Simulation summary

| Formula | Space group | Case | Functional | Remark | Result |
|---|---|---|---|---|---|
| CoSi | P213 | off-center S on Co's site | RPBE | not checked against measurements | relative formation energy of S (most stable site = 0) under extreme Co-rich conditions, at which a native defect forms at no energy cost 4.18 eV; relative formation energy of S (most stable site = 0) under extreme Si-rich conditions, at which a native defect forms at no energy cost 0.73 eV; formation energy above that of the most favorable S site, for chemical potentials at the middle of their allowed range 2.46 eV |
| Al | Fm-3m | interstitial S | DFT-r2SCAN | not checked against measurements; may not be converged with the cell's size | site energy of S relative to its most favourable site, E$_f$ − E$_f$,min 1.19 eV |
| tantalum metal (Ta) | Im-3m | S substituting for Ta in an off-center position | DFT-PBEsol | not checked against measurements | site energy of S relative to its most favourable site, E$_f$ − E$_f$,min 0.42 eV |
| RuAl | Pm-3m | S on Ru's site | RPBE | not checked against measurements | relative formation energy of S (most stable site = 0) under extreme Ru-rich conditions, at which a native defect forms at no energy cost 2.04 eV; relative formation energy of S (most stable site = 0) under extreme Al-rich conditions, at which a native defect forms at no energy cost 0.00 eV; formation energy above that of the most favorable S site, for chemical potentials at the middle of their allowed range 1.00 eV |